When NbCo4Al3 [I4/mmm, tetragonal] ((001)-plane biaxial strain: +1%) is calculated with DFT (r2SCAN), the volume is 12.4 Å³/atom. When GaAl5As6 [Pmm2, orthorhombic] is calculated with DFT (PBEsol), the longest distance from Al to its first shell of neighbours is 2.461 Å. When Cd2GeS4 [I-42m, tetragonal] is calculated with hybrid DFT (HSE06), the mean electron mass is 0.24 m_e. We ran TASK on AgYPo2 [Fd-3m] and found that its hole mass (harmonic mean over directions) is 0.349 m_e. When Ti2CrSi6 [C222, orthorhombic] is calculated with DFT (r2SCAN), the density is 4.429 g/cm³, the mean distance to the nearest neighbour is 2.489 Å, the lattice constant a is 4.599 Å, the lattice constant b is 8.045 Å, the lattice constant c is 6.409 Å and the mean distance from the Ti site to its 10 nearest neighbours is 2.622 Å. When VAlF5 [Immm, orthorhombic] is calculated with PBEsol+DMFT, the largest lasting moment of a d shell in the paramagnet is 2.982 μB and the largest instantaneous moment of a d shell is 3.002 μB. As measured, unstrained TaSSe (1T, P-3m1) has a band gap of 0 eV (a metal, no gap). When TaSSe [R3m, rhombohedral] (keeping the ReSSe lattice) is calculated with rev-vdW-DF2, the calculated band gap is 0.00 eV. When ordered In0.5Ga0.5Bi [I-42d, tetragonal] (under biaxial strain of +3.6% in the (001) plane, other dimensions fixed) is calculated with PET-OMAD-S (machine-learned potential), the energy relative to the unstrained cell is 20.76 meV/atom and the mean in-plane stress, positive in tension is 2.494 GPa. We ran DFT-LDA on SrPdCoAl5 [Imm2, orthorhombic] and found that its calculated band gap is 0.00 eV. When Gd3S2F4 [I4/mmm, tetragonal] (+3% [001] uniaxial strain, lateral dimensions fixed) is calculated with DFT (r2SCAN), the net moment is 2.29 μB/atom. We ran HSEsol on ordered MgCo5As1.5P0.5 [C2, monoclinic] and found that its density of states within about 0.4 eV of the Fermi level is 0.268 states/eV per atom, its spin polarisation near the Fermi level is 9.63 % and its largest spin moment on one atom is 1.962 μB. We ran DFT (r2SCAN) on LiZrIrSn [P-43m] and found that its density of states within about 0.4 eV of the Fermi level is 0.498 states/eV per atom and its energy relative to the F-43m order is 312.3 meV/atom.